KInTe2 (I4/mcm, tetragonal), (301) surface by r2SCAN+rVV10 -> surface energy per unit area 0.38 J m-2
CdBeS2 (Pna21, orthorhombic), (120) surface by r2SCAN+rVV10 -> surface energy per unit area 0.64 J m-2
Zn3WN4 (Pmn21), (120) surface by r2SCAN -> surface energy per unit area 1.07 J m-2
BaPdBi (Pnma, orthorhombic), (010) surface by PBEsol -> surface energy per unit area 0.60 J m-2
lithium metathioborate (LiBS2) (I-42d, tetragonal), (110) surface by r2SCAN -> surface energy per unit area 0.31 J m-2
MAX-phase Ta2GaC, (0001) surface by r2SCAN -> surface energy per unit area 2.47 J m-2
Ba8Sr7MoO4(O2)14 (P1, triclinic), (11-1) surface by r2SCAN -> surface energy per unit area 0.39 J m-2
TiCo5 (Cmmm, orthorhombic), (151) surface by r2SCAN -> surface energy per unit area 2.58 J m-2
LaLuO2 (R-3m, rhombohedral), (10-11) surface by r2SCAN -> surface energy per unit area 1.22 J m-2
mercuric molybdate (HgMoO4) (I41/a, tetragonal), (213) surface by r2SCAN -> surface energy per unit area 0.41 J m-2
AGS (AgGaS2) (Pna21, orthorhombic), (210) surface by r2SCAN (remark: perhaps lowered by a distortion) -> surface energy per unit area 0.48 J m-2
LuGa(BO3)2 (R-3), (2-1-16) surface by r2SCAN -> surface energy per unit area 1.09 J m-2
AgSe2 (Pa-3, cubic), (100) surface by r2SCAN -> surface energy per unit area 0.25 J m-2
Lu12Y11MoO26(O2)11 (Cm, monoclinic), (001) surface by r2SCAN -> surface energy per unit area 1.00 J m-2
Sc5Bi4Se (I4/mmm), (110) surface by r2SCAN+rVV10 -> surface energy per unit area 0.59 J m-2
Na2CuTaSe4 (C2/c, monoclinic), (100) surface by r2SCAN -> surface energy per unit area 0.15 J m-2
Bi12MnIn3O28 (P1, triclinic), (103) surface by r2SCAN (remark: may be polar) -> surface energy per unit area 0.63 J m-2
NbAuAl2 (P4/mmm), (101) surface by r2SCAN -> surface energy per unit area 1.93 J m-2
La2Sn2O7 (P21/c), (10-2) surface by r2SCAN -> surface energy per unit area 0.76 J m-2
CoIn3Al8Sb12 (P1), (1-32) surface by r2SCAN+rVV10 -> surface energy per unit area 0.71 J m-2
Pd3Sb (Pmmn, orthorhombic), (100) surface by r2SCAN (remark: perhaps lowered by a distortion) -> surface energy per unit area 0.95 J m-2
Ca2Pt8P (Amm2), (160) surface by r2SCAN -> surface energy per unit area 1.48 J m-2
Cu2HgSnTe3Se (Cm, monoclinic), (021) surface by r2SCAN -> surface energy per unit area 0.33 J m-2
Hg3TeS2 (Cc, monoclinic), (101) surface by r2SCAN -> surface energy per unit area 0.19 J m-2